First-principles data

## sapphire (Al2O3), Zr_Al, charge 0, spin 1/2, about C1 symmetry, nucleus: Al with 6 O at 1.84 to 2.01 Å, 3.5 Å from the atom with the most spin
PBEsol on HSE06 geometries results
aluminum-27 nuclear quadrupole coupling eQV_zz/h: -5.84 MHz
Voronoi spin population of the atom: 0.006 electrons

## GaAs, nearest-neighbor V_Ga–V_As pair, charge-state-specific ground-state geometry
DD-r²SCAN results
defect relaxation volume for q = 0: 0.6 Å3
slope of the defect formation energy versus biaxial strain in the (001) plane (tensile positive) for charge state 0: -3 meV/%
dE_f/dε for uniaxial stress ∥ [110] (ε > 0 in tension, q = 0, min. over orientations): -17 meV/%
dE_f/dε for uniaxial stress ∥ [110] (ε > 0 in tension, q = 0, max. over orientations): 14 meV/%

## RhLa2Si3 (P6/mmm, hexagonal), crystal structure from r2SCAN
HSE06 + Boltzmann transport with a constant relaxation time results
remark: the same calculation in r2SCAN missed its lab check on Hall coefficients for a constant mean free path
normal Hall coefficient at 295 K (low field along a, negative for n-type conduction): 0.434 ×10⁻¹⁰ m³/C
ordinary weak-field Hall coefficient at 295 K with the field along the c axis (negative for electron-like carriers): 37.4 ×10⁻¹⁰ m³/C
ordinary RH at 295 K (low-field limit, directional average, negative if electron-like): 12.8 ×10⁻¹⁰ m³/C

## elementary step RhH(PF3)3* + * → Rh(PF3)3* + H* on Rh(111)
RPBE//rev-vdW-DF2 results
reaction barrier measured from the adsorbed reactant: 0.00 eV